DFT results

crystal & symmetry & system & functional & remark & result \\
\hline
regular gallium-oxygen bond near the interface of amorphous HfO$_{2}$ on amorphous InGa$_{3}$Zn$_{2}$O$_{8}$ & - & 2.2 Å into the amorphous InGa3Zn2O8 from interface 1, total charge 0, reaction: Ga-O + HF → Ga-F + H-O & HSE06 & one path at one site in one model; the bonds that change differ from those named; an end point may not be fully relaxed; more than one step, with one saddle converged; the path dips below its end; the products have a lower arrangement; not checked against measurements & reverse reaction barrier 0.58 eV \\
adsorbed Ru cluster of size n = 4 on Ru(0001) & - & not reacted with the substrate & PBEsol & the same calculation in r2SCAN+rVV10 missed its lab check; a larger cell may hold a lower, longer shape & energy of the heaped or upright form less the flat-lying form 1.63 eV \\
acetic acid adsorbed on α-cristobalite SiO2(101) with 4.9 single silanols per nm² & - & 0.61 intact molecules per nm² & RPA@PBEsol//r²SCAN+rVV10 & the same calculation in CCSD(T)-corrected RPA+rSE missed its lab check & energy of adsorption, negative when adsorption is favorable -0.72 eV \\
the Al adatom on Al-terminated D022 Al3Hf(001) & - & top atoms shifted to the lowest form found in the cut's own cell & RPBE + transition-state theory with r²SCAN vibrations & the same calculation in r2SCAN missed its lab check on pure metals' adatoms & log10 D$_{defect}$ (cm²/s) at 300 °C -8.9; base-10 logarithm of the surface mass-transport coefficient δD in cm³ s⁻¹ at 100 °C, stoichiometric material -23.0; base-10 logarithm of the surface mass-transport coefficient δD in cm³ s⁻¹ at 300 °C, stoichiometric material -18.5; base-10 logarithm of the surface mass-transport coefficient δD in cm³ s⁻¹ at 400 °C, stoichiometric material -17.3 \\
tungstenite (tungsten(IV) sulfide) & P6$_{3}$/mmc & substitutional antimony on the sulfur site (Sb$_{S}$), chemical potentials referenced to the elemental phases & rev-vdW-DF2 with HSE06 band edges & not converged with the cell's size; not checked against measurements & formation energy for E$_{F}$ in the middle of the band gap 2.24 eV; equilibrium charge state for a mid-gap Fermi level -1 e \\
decomposition of adsorbed CH$_{3}$C(CH)O to adsorbed CH$_{3}$CO and adsorbed CH on the Ir(111) surface & - & - & RPBE//rev-vdW-DF2 & - & E$_{a}$ from the adsorbed reactant 0.76 eV \\
5-layer stack of MoS2 in AbA BaB AcA CaC AcA stacking & - & stacking sequence read from the bottom up, capital letters denote anions & r²SCAN+rVV10 & not checked against measurements & E$_{b}$ per interface 22.30 meV/Å^2; electrostatic potential offset between vacuum plateaus (top minus bottom) -57.0 mV; out-of-plane 2D polarisation (positive upwards) -0.505 pC/m \\
boron-doped Al$_{0.67}$Sc$_{0.33}$N, rocksalt phase, doping level 4.17% of cation sites & - & no applied stress, one SQS realization with cell contents Al$_{30}$Sc$_{16}$B$_{2}$N$_{48}$ & HSE06 on r²SCAN+rVV10 geometries & this method missed its lab check & theoretical E$_{g}$ (counting any defect levels) 2.71 eV \\
gaseous BCl(OMe)⁺ & - & singlet, cation of: chloro(methoxo)boron & ωB97X-D3(BJ) & - & distance between B and Cl 1.636 Å; distance between B and O 1.222 Å; θ(Cl–B–O) 180 degrees \\
fcc Rh Σ5 (310)[001] symmetric tilt grain boundary with Al segregant & - & dopant on Rh site, 4.38 dopant atoms/nm² & r²SCAN + Landauer transport & this method missed its lab check on pure metals' clean boundaries; may not be converged & excess specific resistance relative to the clean boundary 0.204 fΩ m²; AR 0.728 fΩ m²; electron reflection coefficient R (mean) 63.3 %; area-normalised Landauer conductance, G/A 0.8692 ×10¹⁵ S/m² \\
the reaction MoO2(NH3)Br* → MoO2Br* + NH3* on Mo/N-terminated β-Mo2N(001) & - & - & harmonic transition-state theory on rev-vdW-DF2 & this method missed its lab check on barriers & log10(k$_{f}$/s⁻¹) at 200 °C 5.5; log10(k$_{f}$/s⁻¹) at 300 °C 6.7; log10(k$_{f}$/s⁻¹) at 400 °C 7.6 \\
bare Ru(0001) versus methylated amorphous SiO2 (a model of SiOCH), with 2.8 Si-CH3 and 1.4 OH per nm² & - & initial uptake of bis(ethylcyclopentadienyl)ruthenium with no inhibitor, precursor at 10 Pa & transition-state theory on rev-vdW-DF2//r²SCAN+rVV10 (no better than guessing on published processes) & this method missed its lab check on sticking probabilities; first steps on ideal surfaces, not a film's selectivity; one patch of a glass that a learned potential made; the limits are for a further step that takes 1 s or no time; the slab may have a lower form; this approach missed its lab check on selectivity; uptake on Ru(0001) may be too high; uptake on SiOCH may be too high & minimum log10 ratio of the uptake rate on Ru(0001) to that on SiOCH at 150 °C 19.1; upper bound of log_10(r_Ru(0001)/r_SiOCH), r = uptake rate, at 150 °C 22.0 \\
α-aluminum(III) oxide & - & ruthenium interstitial (Ru$_{i}$), total magnetization (μB): 1 for q = +3, 0 for q = +2, metastable minimum for q = +3 & HSE06 & such values missed their lab check & emission FWHM at 0 K for electron capture in charge state +3 0.75 eV \\
gaseous MoO3 & - & name: molybdenum trioxide & ωB97M-V without VV10//ωB97X-D3(BJ) & - & permanent electric dipole moment 4.63 D \\
the aqueous cleavage of the Si-Si bond of Si(OH)3-SiH3 (a cluster model of silicon) by HF & - & 4 further explicit waters, etchant at 1 mol/L, an alternative to the lowest path found, associative path & PBE0-D3(BJ)/SMD//B3LYP-D4 & this method missed its lab check & activation free energy at 25 °C (largest rise from the reactants or any earlier minimum) 69.7 kJ mol⁻¹ \\
bare TiN(100) & - & reaction MoF6 → MoF5* + F* at a full inhibitor layer of bis(dimethylamino)dimethylsilane (bound by SiMe2(NMe2)2 → SiC4H12N* + C2H6N*; 1.1 per nm²), less one molecule per cell,, 1.78 nm² cell, gas at 10 Pa & transition-state theory on optB88-vdW//r²SCAN+rVV10 & not checked against measurements; a higher saddle may lie on the way; the rate leaves out the wait in a deeper state, so may be far too fast; with estimated vibrations & log10 of the net rate per site in s⁻¹ at 250 °C, ignoring competing reactions 4.2; log10 of the net rate per site in s⁻¹ at 400 °C, ignoring competing reactions 4.1; log10 of the net rate per site in s⁻¹ at 550 °C, ignoring competing reactions 4.1 \\
amorphous Ga-Zn oxide (Ga:Zn = 1:5) & - & Ga atom (bonded to 4 O; 3.48 Å from the defect) at interstitial H (charge -1; as H on metal; nearest metals Zn at 1.6 Å, Zn at 1.8 Å, Zn at 1.9 Å, Zn at 3.3 Å and Zn at 3.4 Å) & r2SCAN & not checked against measurements; a learned potential made the glass; usually not the lowest form at this charge; without the cell's charged background, about 0.2 eV higher per unit of positive charge; with the core hole its sign may differ & Ga 1s XPS binding energy shift (initial-state approximation) referenced to the mean of all Ga sites in the defect-free film -0.36 eV; ΔE$_{B}$(Ga 1s, initial state) with respect to the same site in the defect-free cell 0.07 eV \\
gas-phase dissociation GeMeBr2⁻ → GeMeBr⁻ + Br & - & - & ωB97M-V//ωB97X-D3(BJ) & not checked against measurements & energy of dissociation at 0 K 3.87 eV \\
gaseous Ru(iPrCp) & - & name: (isopropylcyclopentadienyl)ruthenium & ωB97M-V//ωB97X-D3(BJ) & - & contribution of ruthenium 4d atomic orbitals to the molecular orbital that loses an electron on vertical ionization 59 %; contribution of carbon 2p atomic orbitals to the molecular orbital that loses an electron on vertical ionization 35 %; portion of the vertically ionised orbital falling outside the shells occupied in the free atoms 6 %; rms radius of the hole orbital for vertical ionization 1.7 Å \\
the reaction MoO2Cl2* → MoO2Cl* + Cl* on Si-terminated hexagonal MoSi2(10-11) & - & - & harmonic transition-state theory on optB88-vdW//rev-vdW-DF2 & the same calculation in rev-vdW-DF2 missed its lab check on barriers & log10(k$_{f}$/s⁻¹) at 200 °C 10.6; log10(k$_{f}$/s⁻¹) at 300 °C 10.9; log10(k$_{f}$/s⁻¹) at 400 °C 11.1; log10(k$_{rev}$/s⁻¹) at 300 °C, per site at unit coverages 6.4; log10 of the fraction of gas-phase collisions with the surface that lead to reaction at 300 °C 0.0 \\
Cl substituting for Co at the coincidence interface of Si-terminated CoSi2(111) with N-terminated WC-type TaN(0001) & - & most compressed Co site, solute density 1/0.86 nm⁻², coincidence cell 7:12, twist 10.9°, ε(TaN) = -2.2%, -2.2% & r2SCAN & not checked against measurements; an idealized interface, with no sites tried inside the TaN; a lower structure may exist; the clean interface may be only metastable & solute segregation energy, referenced to a substitutional site in bulk CoSi$_{2}$ (negative values favour segregation) -0.74 eV \\
shorted capacitor of wurtzite Al0.67Sc0.33N (0001) on Ti-ended TiN(111) and under Al(111) & - & 8 cation planes thick, ordered alloy with zigzag chains of the rarer cation, rock-salt TiN and fcc Al strained to fit the film, abrupt single-domain model, polarized away from the top interface & RPBE on r²SCAN+rVV10 geometries & not checked against measurements; the bottom electrode is strained by up to 5.6%; an electrode reconstructed & E$_{z}$ in the film (+z along the out-of-plane polarization) 3.6 MV/cm \\
hydroxylated h-La$_{2}$O$_{3}$(0001) with 10.0 OH nm⁻² & - & aniline adsorbed, 1.20 nm² surface unit cell & HSE06-D3(BJ)//r²SCAN+rVV10 & not checked against measurements; includes a rearrangement of the surface; the slab has a lower form; the surface has many forms, and lower ones may exist & energy change on adsorption of the intact molecule (negative if bound) -1.30 eV \\
gaseous Ir(thd)(CO) & - & name: carbonyl(2,2,6,6-tetramethyl-3,5-heptanedionato)iridium & ωB97M-V without VV10//ωB97X-D3(BJ) & not checked against measurements & mean electronic polarisability at zero frequency 30.0 Å^3 \\